Simulation summary

Q: What does r²SCAN+D3(BJ)-ATM give for Ta3NbW5 [Imm2, orthorhombic]?
A: The enthalpy of formation is -0.06 eV/atom.

Task: estimate the MACE-MPA-0 (machine-learned potential) result for La3RuSn [P21/m, monoclinic].
Answer: enthalpy of formation -0.51 eV/atom

Q: What does LDA give for Ba8Te2SeSI4 [Immm, orthorhombic] (remark: doubtful: it includes the strain energy of another functional's geometry)?
A: The enthalpy of formation is -1.86 eV/atom.

Task: estimate the PBEsol result for YPdAs [P63mc, hexagonal].
Answer: enthalpy of formation -1.21 eV/atom

Task: estimate the HSE06 result for MgZr3Pt2PdIn2 [Amm2, orthorhombic] (remark: doubtful: it includes the strain energy of another functional's geometry).
Answer: enthalpy of formation -0.89 eV/atom

Task: estimate the vdW-DF-C09 result for NaBa4Ta3O12 [Im-3m, cubic] (remark: doubtful: it includes the strain energy of another functional's geometry).
Answer: enthalpy of formation -3.25 eV/atom

Q: What does r²SCAN+rVV10 give for MoSSe [Pnnm, orthorhombic] (remark: doubtful: it includes the strain energy of another functional's geometry)?
A: The enthalpy of formation is -0.90 eV/atom.

Q: What does PBEsol give for SnMoO4 [I41md, tetragonal] (remark: not the ground state)?
A: The enthalpy of formation is -1.75 eV/atom.

Q: What does r2SCAN give for Ag3AsS4 [Pmn21, orthorhombic]?
A: The enthalpy of formation is -0.16 eV/atom.

Q: What does r²SCAN+D3(BJ)-ATM give for Ca3Cu2O4Br2 [I4/mmm, tetragonal]?
A: The enthalpy of formation is -2.19 eV/atom.

Task: estimate the GAM result for Pb3S2Se [C2/c, monoclinic] (remark: doubtful: it includes the strain energy of another functional's geometry).
Answer: enthalpy of formation -0.41 eV/atom

Task: estimate the r2SCAN result for NaSnF2Br [P21/m, monoclinic].
Answer: enthalpy of formation -2.21 eV/atom